DFT results

| Formula | Space group | Theory | Calculated bandgap energy [eV] |
|---|---|---|---|
| CaYO(BO₃) | Pnma | HSE | 6.11 |